First-principles data

## ThRh2Si2 (I4/mmm, no. 139)
r²SCAN results
intrinsic resistivity at 300 K: 21.5 uOhm cm

## ThMgH6 (R-3m, no. 166)
r²SCAN+rVV10 results
net spin moment: 0.00 μ_B/atom

## CsTlC4O4 (Cm, no. 8)
PBE0 results
E_g (PBE0): 4.38 eV

## NiSi2P3 (Imm2)
a learned potential, quasi-harmonic to first order, on a structure that the potential relaxed and DFT didn't results
α_L (directional avg., 300 K, ML potential): 2.8 10⁻⁶/K
mean linear thermal expansion coefficient from 300 to 1000 K predicted by a machine-learning potential: 3.9 10⁻⁶/K
average Grüneisen parameter at 300 K from a machine-learning potential: 0.49
thermal pressure coefficient αK_T at 300 K (MLIP): 0.96 MPa/K
linear thermal expansion coefficient along the a axis at 300 K from a machine-learning potential: 2.2 10⁻⁶/K
b-axis CTE at 300 K (ML potential): 1.8 10⁻⁶/K